compound & case & functional & remark & indium 3d core-level binding energy minus its mean value in the film without defects [eV] \\
\hline
amorphous indium zinc oxide with an atomic In:Zn ratio of 2:1 & In atom (with a share of the trapped electrons; neighbours O at 2.08, 2.10, 2.17 and 2.27 Å; nearest metal In at 2.77 Å; 3.09 Å from the defect) at interstitial H (charge -1; as a hydroxyl; nearest metals Zn at 2.4 Å, Zn at 2.5 Å, In at 2.7 Å, In at 2.8 Å and In at 3.0 Å) & LAK ΔSCF on r2SCAN geometries & not checked against measurements; a learned potential made the glass; metals trap two of the electrons, and in HSE06 such forms are almost never as stable as charge +1; includes a lasting rearrangement of the glass; without the cell's charged background, about 0.2 eV higher per unit of positive charge & -0.41 \\